a free-standing (101) film of 4 cation layers cut from rutile (P42/mnm) TiO2, bare by HSE06 on r2SCAN+rVV10 geometries (remark: not checked against measurements; the k-mesh can miss a band edge) -> depth of the bulk conduction band minimum below the mean vacuum level of the two faces 4.22 eV
free-standing (101) slab of tetragonal (P42/nmc) HfO₂ with 5 cation layers, indexed on a 3.6 × 3.6 × 5.2 Å cell, bare by r2SCAN+rVV10 (remark: not checked against measurements; it may have no barrier to the lower form; only metastable; the k-mesh can miss a band edge) -> depth of the bulk conduction band minimum below the mean vacuum level of the two faces 2.50 eV
substrate-free Hf₀.₅Zr₀.₅O₂ film with a thickness of 6 cation layers, cut parallel to the (001) plane of the polar Pca21 crystal, polar axis c, Hf and Zr in alternate planes, with 1 × (O replaced by N on the positive face and H⁺ added on the negative face) per 26 Å² cell by r2SCAN+rVV10 (remark: not checked against measurements; sensitive to the arrangement of H; the k-mesh can miss a band edge) -> electron affinity E_vac − EC (bulk EC, surface with positive bound polarization charge) 3.58 eV, E_vac − E_CBM(bulk) at the negative polar face 2.05 eV
freestanding (001)-oriented monoclinic ZrO₂ (P21/c) thin film with a thickness of 6 cation layers, with 1 × (O replaced by 2 F) on each face per 27 Å² cell by one-shot HSE06 on r2SCAN+rVV10 orbitals and geometries (remark: not checked against measurements; the k-mesh can miss a band edge) -> depth of the bulk conduction band minimum below the mean vacuum level of the two faces 3.13 eV
freestanding AlN thin film with (101̄0) orientation and 6 cation layers derived from the wurtzite structure (P63mc), at +2% biaxial strain, bare by HSE06 on r2SCAN+rVV10 geometries (remark: not checked against measurements; the k-mesh can miss a band edge) -> depth of the bulk conduction band minimum below the mean vacuum level of the two faces 1.43 eV
free-standing (111)-cut slab of CaF₂-type CeO₂ (Fm-3m) containing 5 cation planes, with 7 H2O taken up on each face per 51 Å² cell by one-shot HSE06 on r2SCAN+rVV10 orbitals and geometries (remark: not checked against measurements; some molecules are loosely bound and turn easily; sensitive to the arrangement of H; one-shot gaps come out too wide in this compound; the k-mesh can miss a band edge) -> depth of the conduction band minimum below the vacuum level, averaged over both faces 2.08 eV, calculated bandgap (counting any surface states) 4.45 eV
freestanding (2̄01)-oriented film of θ-phase Al₂O₃ (C2/m, 10 cation layers thick), indexed on a 11.8 × 2.9 × 5.6 Å cell, bare by one-shot HSE06 on r2SCAN+rVV10 orbitals and geometries (remark: not checked against measurements; the k-mesh can miss a band edge) -> depth of the bulk conduction band minimum below the mean vacuum level of the two faces 2.64 eV
a free-standing (100) film of 4 cation layers cut from rutile (P42/mnm) SnO2, bare by r2SCAN+rVV10 (remark: not checked against measurements; the k-mesh can miss a band edge) -> depth of the bulk conduction band minimum below the mean vacuum level of the two faces 6.55 eV
free-standing (100) film of 6 cation layers cut from body-centred tetragonal (P42/mnm) GaN, indexed on a 5.5 × 5.5 × 3.2 Å cell, 2×1 cell, with 2 HF taken up on each face per 35 Å² cell by one-shot HSE06 on r2SCAN+rVV10 orbitals and geometries (remark: not checked against measurements; sensitive to the arrangement of H; the k-mesh can miss a band edge) -> depth of the bulk conduction band minimum below the mean vacuum level of the two faces 5.48 eV
free-standing rock-salt (Fm-3m) MgO(100) slab with 8 cation layers, 2×2 cell, with 4 HF taken up on each face per 35 Å² cell by one-shot HSE06 on r2SCAN+rVV10 orbitals and geometries (remark: not checked against measurements; it may have no barrier to the lower form; sensitive to the arrangement of H; only metastable; the k-mesh can miss a band edge) -> E_vac − E_CBM(bulk) at the surface with the higher vacuum level 2.90 eV, Eea relative to the bulk conduction-band edge (face with the lower vacuum energy) 0.53 eV